DFT results

tantalum niobium nitride (TaNb$_{2}$N$_{3}$) (space group #8)
functional: PET-OMat-S+D3(BJ) (machine-learned potential)
bulk modulus K: 342 GPa

TiSe$_{2}$O$_{6}$ (space group #14), biaxial ε$_{∥}$ = +1.6%, (001) plane
functional: PBE0
computed E$_{gap}$: 4.67 eV